| Compound | Space group | Case | Theory | Remark | Surface energy [J/m²] |
|---|---|---|---|---|---|
| (113)-oriented La2Zn5Al surface | Amm2, #38 | - | r²SCAN+rVV10 | - | 1.3 |
| (101)-oriented HgZn2Te3 surface | Cc, #9 | - | DFT-r2SCAN | - | 0.2 |
| (011)-oriented Tl2ThTe3 surface | C2/m, #12 | - | DFT-r2SCAN | - | 0.3 |
| CNSOF5 | P-1 | (010) surface | r²SCAN+rVV10 | - | 0.1 |
| (130)-oriented ordered Cd0.8Zn0.2Te surface | I-4, #82 | - | r²SCAN+rVV10 | - | 0.5 |
| (11-20)-oriented CdGaSbTe surface | R3m, #160 | - | r²SCAN+rVV10 | - | 0.5 |
| (331)-oriented MgHfCu4 surface | F-43m, #216 | - | DFT-r2SCAN | - | 1.8 |
| (10-12)-oriented YAlTeO6 surface | P-31c, #163 | - | DFT-r2SCAN | - | 1.3 |
| (110)-oriented PoO2 surface | Fm-3m, #225 | - | DFT-r2SCAN | perhaps lowered by a distortion | 0.6 |
| (113)-oriented CrMnPt6 surface | P4/mmm, #123 | - | DFT-r2SCAN | - | 2.0 |
| (100)-oriented AgPSe surface | Pnma, #62 | - | DFT-r2SCAN | - | 0.2 |
| Ti5TaC3 | P-3m1 | (10-11) surface | DFT-r2SCAN | - | 2.8 |
| (01-12)-oriented SeF6 surface | R-3, #148 | - | r²SCAN+rVV10 | - | 0.1 |
| (120)-oriented ZnHfN2 surface | Pna21, #33 | - | r²SCAN+rVV10 | - | 2.0 |
| (001)-oriented SrNi2As2 surface | I4/mmm, #139 | spin-unpolarized | r²SCAN+rVV10 | - | 1.1 |
| Ta2B | I4/m | (211) surface | DFT-r2SCAN | - | 3.2 |
| (11-26)-oriented Sm2Rh3Zn surface | R-3m, #166 | - | DFT-r2SCAN | - | 1.6 |
| (111)-oriented BeZn7In8P8S8 surface | P1, #1 | - | DFT-r2SCAN | - | 0.7 |
| (111)-oriented CdSnP2 chalcopyrite surface | - | - | r²SCAN+rVV10 | may be polar | 0.9 |
| In2SbP | I-42d | (211) surface | DFT-r2SCAN | - | 0.6 |
| (01-15)-oriented Zn2Ni3SbO8 surface | R-3m, #166 | - | DFT-r2SCAN | - | 1.5 |
| (100)-oriented half-Heusler LaPtBi surface | F-43m, #216 | - | r²SCAN+rVV10 | - | 1.0 |
| (120)-oriented orthorhombic LiGaSe2 surface | - | - | DFT-r2SCAN | - | 0.4 |
| (105)-oriented Hg2SiS4 surface | I-4, #82 | - | r²SCAN+rVV10 | - | 0.5 |
| (0001)-oriented Ge2Te3 surface | P-31m, #162 | - | r²SCAN+rVV10 | - | 0.2 |
| HfTi4N4 | C2/m | (31-2) surface | DFT-r2SCAN | - | 1.6 |
| (0001)-oriented Ag3Au3In surface | P63/m, #176 | - | DFT-r2SCAN | - | 0.8 |
| (210)-oriented Zr4CoAg surface | P4/mcc, #124 | spin-unpolarized | DFT-r2SCAN | - | 1.6 |
| (100)-oriented Sc3MgO surface | Pm-3m, #221 | - | DFT-r2SCAN | - | 1.3 |
| (101)-oriented LiMgSbO4 surface | Imma, #74 | - | DFT-r2SCAN | - | 1.1 |
| (131)-oriented Sc6TeSe5 surface | C2/m, #12 | - | DFT-r2SCAN | - | 0.5 |
| (101)-oriented Cu8HfSn3S12 surface | P1, #1 | - | DFT-r2SCAN | - | 0.4 |